Formula & Case & Functional & Remark & C_Q(¹⁷O) [MHz] \\
\hline
low-density a-InGaZnO4 (ρ = 5.53 g/cm³) & O atom (bonded to 2 In and 1 Ga; to 3 In without the defect; 2.16 Å from the defect) at an O vacancy (charge +2; the missing O was bonded to 1 In, 1 Ga and 1 Zn; nearest metals Ga at 1.8 Å, Zn at 1.8 Å, In at 2.2 Å, Zn at 2.8 Å and Zn at 3.3 Å) & HSE06 on r2SCAN geometries & such values missed their lab check; a learned potential made the glass & 7.06 \\